Compound, Symmetry, Case, Theory, Result
MoIr5 intermetallic, P-62m, -, DFT-r2SCAN, EFG Vzz (Mo) 1.26 ×10²¹ V/m²; Mo quadrupolar asymmetry parameter ηQ 0.00; magnitude of the Mo quadrupole coupling constant 0.669 MHz; highest ν_NQR(Mo) 0.201 MHz
Y2TiSnO7 (yttrium titanium tin oxide), Imma, 119Sn Mössbauer parameters, DFT-r2SCAN, Sn isomer shift δ (vs. CaSnO3 or SnO2) 0.12 mm/s; Sn quadrupole splitting -0.79 mm/s; EFG Vzz (Sn) 9.50 ×10²¹ V/m²; Sn quadrupolar asymmetry parameter ηQ 0.08
Cs2PoF6, P-3m1, -, r²SCAN shifted to the HSE06 gap, static refractive index n(0) 1.60; electronic dielectric constant 2.58; optical constant n at 589 nm 1.62; double refraction at long wavelengths 0.022; refractive-index anisotropy at 589 nm 0.021; V-number 46
Y8CO4N3, R-3m, -, DFT-r2SCAN, n(Y 4d) per atom summed over filled states 1.6; centre of gravity of the occupied Y 4d states with respect to the Fermi energy -3.92 eV; n(C 2p) per atom summed over filled states 3.3; centre of gravity of the occupied C 2p states with respect to the Fermi energy -2.48 eV; n(O 2p) per atom summed over filled states 4.9; centre of gravity of the occupied O 2p states with respect to the Fermi energy -6.12 eV
MgHfN2, Pnma, -, r²SCAN shifted to the HSE06 gap, static refractive index n(0) 2.37; electronic dielectric constant 5.60; optical constant n at 589 nm 2.47; double refraction at long wavelengths 0.104; refractive-index anisotropy at 589 nm 0.146; photon energy at which the direct absorption coefficient reaches 1 μm⁻¹ 3.18 eV
ScTaS4 (scandium tantalum sulfide), C2/m, -, r²SCAN+rVV10, EFG Vzz (Sc) 1.52 ×10²¹ V/m²; Sc quadrupolar asymmetry parameter ηQ 0.60; magnitude of the Sc quadrupole coupling constant 8.11 MHz; highest ν_NQR(Sc) 1.67 MHz; EFG Vzz (Ta) -18.2 ×10²¹ V/m²; Ta quadrupolar asymmetry parameter ηQ 0.40
Mn2Fe4GeSi, R-3m, -, DFT-r2SCAN, stiffness coefficient c11 296 GPa; stiffness coefficient c12 86.7 GPa; stiffness coefficient c13 48.4 GPa; stiffness coefficient c33 339 GPa; stiffness coefficient c44 70.7 GPa; stiffness coefficient c14 -54.3 GPa
Ca3Cu2Al3 intermetallic, Pnma, -, DFT-r2SCAN, N_3d(EF) of Ca in states/(eV·Ca atom) 0.47; N_3d(EF) of Cu in states/(eV·Cu atom) 0.10; N_3p(EF) of Al in states/(eV·Al atom) 0.74
KAgPuBr6 (potassium silver plutonium bromide), P-31c, -, r²SCAN+U, nearest-neighbour bond length d(Pu–Br) 2.78 angstrom; nearest-neighbour bond length d(Ag–Br) 2.88 angstrom; nearest-neighbour bond length d(K–Br) 3.28 angstrom
NbRhPtCu intermetallic, I-4m2, -, DFT-r2SCAN, optical absorption per unit volume of a small spherical particle in water between 400 and 700 nm 8.6 μm²/μm³; optical absorption per unit volume of a small spherical particle in water between 700 and 1350 nm 3.7 μm²/μm³
Nb2Fe3Ge (niobium iron germanide), R-3m, -, DFT-r2SCAN, Fermi-level density of states 1.02 per eV per atom
cubic double perovskite Sr2MnWO6, Fm-3m, -, r²SCAN+U shifted to the HSE06 gap, static refractive index n(0) 2.10; electronic dielectric constant 4.40; optical constant n at 589 nm 2.17; V-number 18; photon energy at which the direct absorption coefficient reaches 1 μm⁻¹ 2.94 eV; theoretical offset of the absorption onset above the band gap 0.18 eV